| Compound | Symmetry | Method | Theoretical band gap [eV] | lab value |
|---|---|---|---|---|
| CdI2-type SiS2 | - | HSE06 | 2.2 | - |
| LuBi3O6 | Ia-3 | HSE06 | 3.5 | - |
| Al2GaZn4Au3Li10As10 | C2, No. 5 | HSE06 | 0.8 | - |
| PtIrTeSe3 | Pnma | HSE06 | 0.7 | - |
| Y3Li3Se2O12 | Ia-3d, No. 230 | HSE06 | 4.9 | - |
| YMoB4 | Pbam | HSE06 | 0.5 | band gap 0.28 eV (resistivity vs temperature) |
| B2 AgCl | - | HSE06 | 2.0 | AgCl (Fm-3m): band gap 3.33 eV |
| GaHg2AgTe4 | Pmn2_1, No. 31 | r2SCAN+rVV10 | 0.2 | - |